First-principles data

crystal  symmetry  method  theoretical band gap [eV]
Na2EuSiO4  I-42m  r2SCAN  0.68
K3SeF  Pm-3m  r2SCAN  2.95